Task: estimate the SevenNet-0 (machine-learned potential) result for CoPt8 in I4/mmm (+0.75% biaxial strain in the (001) plane).
Answer: E_strained − E_unstrained 0.565 meV/atom and average in-plane stress (σ_xx + σ_yy)/2 (tensile > 0) 0.761 GPa

Task: estimate the optPBE-vdW result for BeCdSeTe in Pmm2 (+1.5% biaxial strain in the (100) plane).
Answer: E_strained − E_unstrained 3.440 meV/atom and average in-plane stress (σ_xx + σ_yy)/2 (tensile > 0) 1.460 GPa

Task: estimate the r2SCAN+SOC result for LaLiSTe in R-3m (-0.75% biaxial strain in the (10-10) plane).
Answer: E_strained − E_unstrained 0.667 meV/atom and average in-plane stress (σ_xx + σ_yy)/2 (tensile > 0) -0.514 GPa

Q: What does SCAN+rVV10 give for magnesium selenide in R3m (+2% uniaxial strain along [1-100])?
A: The E_strained − E_unstrained is 1.527 meV/atom and the uniaxial tensile stress (negative in compression) is 1.000 GPa.

Q: What does GFN1-xTB (tight binding) give for Ag4Cl3Br in I-42m (-0.75% uniaxial strain along [001])?
A: The E_strained − E_unstrained is 0.050 meV/atom and the uniaxial tensile stress (negative in compression) is -0.075 GPa.

Q: What does GFN1-xTB (tight binding) give for ordered Sn0.25Si0.75 in Imm2 (+1.6% uniaxial strain along [001])?
A: The E_strained − E_unstrained is 1.837 meV/atom and the uniaxial tensile stress (negative in compression) is 1.511 GPa.

Q: What does PET-MAD-S 1.6 (machine-learned potential) give for B2PAs in I-42d (-4.5% uniaxial strain along [110], other dimensions held)?
A: The E_strained − E_unstrained is 30.09 meV/atom and the uniaxial tensile stress (negative in compression) is -17.76 GPa.

Task: estimate the rigid-ion Morse (force field) result for 2H-CuAlO2 in P63/mmc (+2% biaxial strain in the (11-20) plane, other dimensions held).
Answer: E_strained − E_unstrained 13.15 meV/atom and average in-plane stress (σ_xx + σ_yy)/2 (tensile > 0) 10.04 GPa

Q: What does DFT (LDA) give for ordered Mg0.5Zn0.5O in R3m (-1% biaxial strain in the (0001) plane)?
A: The E_strained − E_unstrained is 2.333 meV/atom and the average in-plane stress (σ_xx + σ_yy)/2 (tensile > 0) is -2.716 GPa.

Q: What does DFT (PBEsol) give for monoclinic WO3 in P21/c (-3% uniaxial strain along [100], other dimensions held)?
A: The E_strained − E_unstrained is 2.014 meV/atom and the uniaxial tensile stress (negative in compression) is -1.379 GPa.

Q: What does PET-OMat-S (machine-learned potential) give for Cs2KNaOI2 in Immm (+2.4% biaxial strain in the (001) plane, other dimensions held)?
A: The E_strained − E_unstrained is 4.801 meV/atom and the average in-plane stress (σ_xx + σ_yy)/2 (tensile > 0) is 0.756 GPa.

Task: estimate the DFT (PBEsol) result for ilmenite-type magnesium metagermanate (+1% uniaxial strain along [0001], other dimensions held).
Answer: E_strained − E_unstrained 0.715 meV/atom and uniaxial tensile stress (negative in compression) 2.861 GPa

Task: estimate the DFT (PBEsol) result for ordered Sc0.5Ga0.5N in R-3m (+2.4% uniaxial strain along [11-20], other dimensions held).
Answer: E_strained − E_unstrained 7.069 meV/atom and uniaxial tensile stress (negative in compression) 9.493 GPa

Q: What does DFT (r2SCAN) give for Ca2SF2 in P-3m1 (+1.5% shear strain between [0001] and [1-100])?
A: The E_strained − E_unstrained is 0.620 meV/atom and the shearing stress (τ) is 0.766 GPa.

Task: estimate the DFT (r2SCAN) result for ordered GaP0.75As0.25 in P3m1 (+1% biaxial strain in the (11-20) plane, other dimensions held).
Answer: E_strained − E_unstrained 2.667 meV/atom and average in-plane stress (σ_xx + σ_yy)/2 (tensile > 0) 2.005 GPa

Task: estimate the DFT (PBEsol) result for tetragonal PTO in P4mm (+1.2% shear strain between [100] and [001]).
Answer: E_strained − E_unstrained 0.328 meV/atom and shearing stress (τ) 0.704 GPa

Q: What does PET-MAD-S 1.6+D3(BJ) (machine-learned potential) give for AcHgO6I in P312 (+1% biaxial strain in the (10-10) plane)?
A: The E_strained − E_unstrained is 1.101 meV/atom and the average in-plane stress (σ_xx + σ_yy)/2 (tensile > 0) is 1.069 GPa.

Task: estimate the Stillinger-Weber (force field) result for wurtzite CdS in P63mc (-1% uniaxial strain along [11-20]).
Answer: E_strained − E_unstrained 0.824 meV/atom and uniaxial tensile stress (negative in compression) -1.068 GPa

Task: estimate the r2SCAN+D4 result for ordered In0.25Ga0.75Te0.5Se0.5 in R3m (+0.5% biaxial strain in the (0001) plane).
Answer: E_strained − E_unstrained 0.416 meV/atom and average in-plane stress (σ_xx + σ_yy)/2 (tensile > 0) 0.459 GPa

Task: estimate the DFT (r2SCAN) result for titania(B) (+1% uniaxial strain along [001]).
Answer: E_strained − E_unstrained 0.756 meV/atom and uniaxial tensile stress (negative in compression) 2.046 GPa

Q: What does MACE-MPA-0 (machine-learned potential) give for ordered Hg0.2Zn0.8S0.2Se0.8 in R3m (-1% biaxial strain in the (10-10) plane)?
A: The E_strained − E_unstrained is 1.475 meV/atom and the average in-plane stress (σ_xx + σ_yy)/2 (tensile > 0) is -0.978 GPa.

Q: What does SCAN+rVV10 give for Cs2MgI2Cl2 in I4/mmm (-1.5% uniaxial strain along [100])?
A: The E_strained − E_unstrained is 0.646 meV/atom and the uniaxial tensile stress (negative in compression) is -0.356 GPa.

Task: estimate the MACE-MPA-0 (machine-learned potential) result for CsCl-type PdIn (+1.5% uniaxial strain along [111]).
Answer: E_strained − E_unstrained 1.287 meV/atom and uniaxial tensile stress (negative in compression) 1.470 GPa

Task: estimate the rigid-ion Morse (force field) result for Sr2Mg3O5 in Immm (-0.8% uniaxial strain along [001]).
Answer: E_strained − E_unstrained 0.432 meV/atom and uniaxial tensile stress (negative in compression) -1.328 GPa